When the gas-phase reaction MoF5(OEt) → MoF5 + OEt is calculated with PBE0-D3(BJ) (remark: not checked against measurements), the bond dissociation enthalpy at 298 K is 253.0 kJ/mol and the reaction entropy at 298 K and 1 bar is 198 J/(mol K).
When W in Im$\bar{3}$m, no. 229 (one-dimensional strain normal to (110), laterally clamped) is calculated with r2SCAN (remark: past the first instability in r2SCAN), the strain energy (at 24% tensile strain) is 899.7 meV/atom, the strain energy (at 27% tensile strain) is 1065.9 meV/atom, the strain energy (at 30% tensile strain) is 1232.8 meV/atom and the strain energy (at 33% tensile strain) is 1397.8 meV/atom.
When [La(OH)$_4$(H$_2$O)$_3$]- (solvent: water) (capped trigonal prismatic, singlet) is calculated with ωB97M-V/SMD//B3LYP-D4 with 12 explicit outer waters, the total intrinsic atomic orbital charge on the outer waters is -0.66 e.
We ran r2SCAN on Sb on the Ga site (Sb$_{\mathrm{Ga}}$) in β-Ga$_2$O$_3$ in C2/m, no. 12 (octahedral Ga site, +2 charge state) and found that its on-site force constant of Sb (softest direction) is 32.5 eV/Å², its on-site force constant of Sb (intermediate direction) is 39.5 eV/Å² and its on-site force constant of Sb (stiffest direction) is 43.1 eV/Å².
We ran r2SCAN on an In atom (bonded to 5 O; to 6 O without the defect; 2.63 Å from the defect) at interstitial H (charge -1; as H on metal; nearest metals Zn at 1.6 Å, In at 2.3 Å, In at 2.6 Å, Ga at 3.4 Å and In at 3.6 Å) in non-crystalline In–Ga–Zn oxide with [In]:[Ga]:[Zn] = 2:2:1 (remark: not checked against measurements; a learned potential made the glass; usually not the lowest form at this charge; without the cell's charged background, about 0.2 eV higher per unit of positive charge; with the core hole its sign may differ) and found that its initial-state In 1s binding-energy shift (relative to its element's mean in the defect-free film) is 0.50 eV and its initial-state In 1s binding-energy shift (relative to the same atom without the defect) is 0.06 eV.
We ran transition-state theory on rev-vdW-DF2//r²SCAN+rVV10 on the reaction SiMe3(NMe2) → SiMe3* + NMe2* (SiMe3(NMe2) = (dimethylamino)trimethylsilane) on Ru(0001), with a full layer of H in fcc hollows (1.01 nm² cell, gas at 10 Pa) (remark: this method missed its lab check on sticking probabilities; another reaction may be faster; the product can fall back, so it assumes a further step that takes 1 s; with estimated vibrations) and found that its log10 of the net rate per site in s⁻¹, ignoring competing reactions (150 °C) is -23.0, its log10 of the net rate per site in s⁻¹, ignoring competing reactions (250 °C) is -21.2, its log10 of the net rate per site in s⁻¹, ignoring competing reactions (350 °C) is -19.9 and its log10 of the net rate per site in s⁻¹, ignoring competing reactions (450 °C) is -19.0.
We ran rev-vdW-DF2 on an adsorbed NH$_2$ layer on the Si-terminated (210) surface of TiSi (lattice constants b < c < a) (surface cell area 0.97 nm²) (remark: not checked against measurements; lies above a mixture of thinner and denser layers in rev-vdW-DF2) and found that its mean formation energy per adsorbate (10.3 per nm², against NH3(g) and H2(g)) is -0.31 eV.
When Sc-substituted m-phase Hf$_{0.5}$Zr$_{0.5}$O$_2$ (P21/c) with a Sc cation fraction of 6.25% and a compensating O-vacancy fraction of 1.56% (fully relaxed, single Hf$_{15}$Zr$_{15}$Sc$_2$O$_{63}$ SQS) is calculated with LDA (remark: not checked against measurements), the mean optical permittivity is 5.09.